{"compound": "AlF3", "space_group": "Pm-3m", "system": "+0.75% biaxial strain in the (111) plane", "method": "HSE06@PBE", "calculated band gap [eV]": 9.92, "measured": "unstrained AlF3 (R-3c): band gap = 11.0 eV (approximate value)"}
{"compound": "AlInSc2O6", "space_group": "P-6m2", "method": "SevenNet-0 (machine-learned potential)", "shear modulus (Hill average) [GPa]": 66.26, "Young's modulus (Hill average) [GPa]": 175.9, "elastic constant C11 [GPa]": 263.1, "elastic constant C12 [GPa]": 157.8, "elastic constant C13 [GPa]": 112.8, "elastic constant C33 [GPa]": 246.3}
{"compound": "Ge4Bi3SbTe10", "space_group": "Pm", "method": "r²SCAN0", "remark": "doubtful", "calculated smallest direct gap [eV]": 1.595}
{"compound": "MoNbTiSi6", "space_group": "P2", "system": "+2.4% biaxial strain in the (001) plane, other dimensions held", "method": "WC", "density of states within about 0.2 eV of the Fermi level [states/eV per atom]": 0.345, "energy relative to the unstrained cell [meV/atom]": 22.22, "mean in-plane stress, positive in tension [GPa]": 10.07}
{"compound": "Pb2TeS", "space_group": "R-3m", "method": "DFT-PBEsol", "volume [Å³/atom]": 29.2}
{"compound": "ZrCdO3", "space_group": "R3c", "system": "-0.5% biaxial strain in the (10-10) plane", "method": "DFT-PBEsol", "volume [Å³/atom]": 12.8}
{"compound": "PdCuNa4F8", "space_group": "P-1", "system": "-1.6% biaxial strain in the (100) plane", "method": "DFT (r2SCAN)", "longest distance from Na to its first shell of neighbours [Å]": 2.574}
{"compound": "TaSbSe5", "space_group": "Cmcm", "method": "DFT (r2SCAN)", "density of states within about 0.4 eV of the Fermi level [states/eV per atom]": 0.374}